μ-Nb7Co6, -0.75% equibiaxial strain in (0001) | DFT-LDA | calculated VBM–CBM gap 0.0 eV
GeSc2TiO6 (space group R3, #146) | HSE06 hybrid DFT | calculated VBM–CBM gap 2.7 eV
LaSbAs2I2 (space group Pmm2, #25), 4 GPa | HSE06 hybrid DFT | calculated VBM–CBM gap 0.0 eV
In3AsSb2 (space group I-4m2, #119) | PBE+D3 | calculated VBM–CBM gap 0.0 eV
Zn2InGaAl2O8 (space group Pm), on the lattice of Cd2InGaAl2O8 | PBE0@PBE (remark: doubtful: the step to a band edge, which was taken from another method's bands, may not hold here) | calculated VBM–CBM gap 3.8 eV
ordered Hf0.5Ti0.5O2 (space group P-4m2, #115), 20 GPa | LDA+U | calculated VBM–CBM gap 2.8 eV; vs experimental value: Hf0.5Ti0.5O2 (orthorhombic, Pbcn): optical gap = 3.42 eV (film, as deposited, indirect allowed transition, XPS Hf:Ti 0.48:0.52, optical absorption)
ordered Hg0.25Cd0.75S0.75Se0.25 (space group P3m1, #156) | HSE06 hybrid DFT | calculated VBM–CBM gap 1.3 eV
SnS (tin monosulfide) (space group P4/nmm, #129) | DFT-LDA | calculated VBM–CBM gap 0.0 eV; vs experimental value: SnS (orthorhombic, Pnma): band gap = 1.1 eV (approximate)
HfSnS4 (space group P-3m1), +1.6% biaxial strain in the (0001) plane, other dimensions held | GW (G₀W₀@PBE) | calculated VBM–CBM gap 1.8 eV
ordered Ge0.75Si0.25O2 (space group C2/m, #12), -2.4% axial strain along [001] at fixed cross-section | r2SCAN meta-GGA | calculated VBM–CBM gap 3.4 eV
Sc3Ga3WO12 (space group R3, #146) | HSE06 hybrid DFT | calculated VBM–CBM gap 4.6 eV
rutile vanadium dioxide (space group P4_2/mnm, #136) | TPSS | calculated VBM–CBM gap 0.0 eV; vs experimental value: VO2 (phase not stated): optical gap = 0.6 eV (threshold of d-d transitions, semiconducting phase, optical absorption)
AlGaPAs (space group Pmc21), +2.4% shear strain between [001] and [010] | HSE06@PBE | calculated VBM–CBM gap 1.8 eV
ZnSiN2 (zinc silicon nitride) (space group R3m, #160), +3% equibiaxial strain in (10-10) | HSE06 hybrid DFT | calculated VBM–CBM gap 1.7 eV
AuCuIn2O4 (space group C2/m, #12), -2.4% axial strain along [100] at fixed cross-section | vdW-DF | calculated VBM–CBM gap 0.6 eV
InGaAlAs3 (space group Pmm2, #25), uniaxially strained by +1.5% along [001] | PBE0 | calculated VBM–CBM gap 1.9 eV
TaSbO5 (space group I4mm, #107) | optB88-vdW | calculated VBM–CBM gap 1.9 eV
ordered W0.5Mo0.5O3 (space group P2_1, #4) | HSE06@PBE | calculated VBM–CBM gap 3.0 eV
YScInN3 (space group P3m1, #156), -3% axial strain along [0001] at fixed cross-section | HSE06 hybrid DFT | calculated VBM–CBM gap 2.2 eV
W3MoO12 (space group Pmm2), -1.5% biaxial strain in the (001) plane | HSE06@PBE | calculated VBM–CBM gap 2.0 eV
In2AlAs2Sb (space group Imm2), +2.4% biaxial strain in the (010) plane, other dimensions held | HSE06 hybrid DFT | calculated VBM–CBM gap 0.6 eV
ordered W0.5Mo0.5S2, sheet, +2% in-plane uniaxial strain perpendicular to the shortest lattice vector, other dimensions fixed | HSE06@PBE | calculated VBM–CBM gap 2.0 eV
CuPt-ordered Ga0.5Al0.5As, 0.5 GPa | GLLB-SC | calculated VBM–CBM gap 1.6 eV
cristobalite-type boron phosphate (space group I-4, #82) | PBE+D3(BJ)-ATM | calculated VBM–CBM gap 7.4 eV